Calculated properties

wurtzite aluminum nitride, Si$_\text{Al}$–Y$_\text{Al}$ pair, charge 0, spin 1/2, about C1 symmetry, nucleus: N with 1 Si at 1.82 Å and 3 Al at 1.90 to 1.93 Å, 1.82 Å from the atom with the most spin by DD-PBE0 on HSE06 geometries -> isotropic ¹⁴N hfcc 33.8 MHz, dipolar hyperfine coupling T of ¹⁴N (A∥ = A$_{iso}$ + 2T) 1.68 MHz, e²Qq/h (¹⁴N) 1.03 MHz, integrated spin magnetization in the atom's Voronoi volume 0.062 electrons
fluorinated wurtzite ZnO(10-10), with 11.9 F per nm², F atom (bonded to 2 Zn of the surface) of reacted MoF6 (split into F5MoO (with O from the slab, on Zn) and F (on Zn)), coverage 0.75 per nm² by HSE06 ΔSCF on r2SCAN+rVV10 geometries (remark: not checked against measurements; the surface is metastable, as it has a lower form; other products may be lower) -> E$_B$(F 1s) − E$_B$(F 1s, F bonded to Mo in MoF$_6$ gas) -1.26 eV
the gas-phase protolysis HfCl4 + CH3C(O)OH → Hf(CH3C(O)O)Cl3 + HCl by PW6B95-D3(BJ)//ωB97X-D3(BJ) (remark: the same calculation in ωB97M-V missed its lab check on activation energies) -> activation enthalpy ΔH‡ at 298 K for the singlet pathway from isolated reactants -6.8 kJ/mol
α-cristobalite SiO2(101) with 4.9 single silanols per nm², band of the bend of OH bonded to Si (mixed with the Si-O stretch of OH bonded to Si; the higher in wavenumber of 2 such; one mode per cell) at the reacting site before the step O-HfCl3* + N2H4 → O-HfCl2(NHNH2)* + HCl (earlier: HfCl4 binds at O-H and loses Cl as HCl), 1.6 nm² cell by rev-vdW-DF2 (remark: not checked against measurements) -> infrared band strength per cell for out-of-plane polarisation 48 km/mol
near-interface N_O in an a-Al$_2$O$_3$/a-InGaZnO$_4$ stack, 1.4 Å into the amorphous Al2O3 from interface 2, at a site bonded to 3 Al, Fermi level at the VBM of amorphous InGaZnO4, against N2 molecules and O2 molecules by HISS (remark: one site in one model; includes a wider rearrangement of the stack; not converged with the cell's size; an unsure charge correction; not checked against measurements) -> ΔH$_f$ (q = +5) -4.99 eV, ΔH$_f$ (q = +4) -3.28 eV
gas-phase dissociative ionization e⁻ + GaBr3(NHMe2) → GaBr2(NHMe2) + Br⁺ + 2 e⁻ by CCSD(T)//ωB97X-D3(BJ) (remark: not checked against measurements) -> 0 K thermochemical threshold energy 15.60 eV
BAs (F-43m) with a substitutional cadmium concentration of 2.3×10²¹ cm⁻³ (6.25% of the boron sublattice), periodic array of neutral dopants, at the undoped r2SCAN lattice, no spin-orbit coupling by LAK on r2SCAN geometries (remark: not checked against measurements; its carriers are neither clearly free nor bound) -> E$_C$(doped) − E$_C$(undoped) with the host cores aligned 0.157 eV, unfolded spectral weight of the conduction band minimum 90 %, Cd character at the bottom of the conduction band 4.3 %
adsorbed cyclo[C(CH$_3$)(SiH)CHCHCHCH] → adsorbed methylcyclopentadienyl + adsorbed SiH on HfSi(210), Si-terminated, axes b < c < a by optB88-vdW//rev-vdW-DF2 (remark: the same calculation in rev-vdW-DF2 missed its lab check) -> activation energy (E$_a$) relative to the adsorbed reactant state 0.53 eV